DFT results

Pb2ZnSSe2 [Imm2] / DFT-PBEsol / lowest optical phonon frequency at Γ (imaginary shown as negative): -95.82 cm^-1
BN [F-43m], +1.5% shear strain between [110] and [001] / DFT (r2SCAN) / lowest optical phonon frequency at Γ (imaginary shown as negative): 1021 cm^-1
rhombohedral ordered GaTe0.5S0.5 [R3m] / DFT-PBEsol / lowest optical phonon frequency at Γ (imaginary shown as negative): 80.05 cm^-1
orthorhombic TiZnAl [Immm] / DFT-PBEsol / lowest optical phonon frequency at Γ (imaginary shown as negative): 94.30 cm^-1 / electron-phonon coupling strength λ: 0.178 / electron MFP at 300 K: 10.18 nm
orthorhombic Y2CuGe [Amm2] / DFT (r2SCAN) / lowest optical phonon frequency at Γ (imaginary shown as negative): 113.2 cm^-1
cubic Gd3ScO [Pm-3m], pressure: 4.5 GPa / DFT-PBEsol (remark: not the ground state) / lowest optical phonon frequency at Γ (imaginary shown as negative): 100.8 cm^-1
tetragonal Ca3AlN3 [P4/mmm], ε_[001] = -1%, uniaxial / PET-OMAD-S (machine-learned potential) / lowest optical phonon frequency at Γ (imaginary shown as negative): 154.3 cm^-1
tetragonal LaFeSi3 [I4mm] / DFT (r2SCAN) / lowest optical phonon frequency at Γ (imaginary shown as negative): 145.9 cm^-1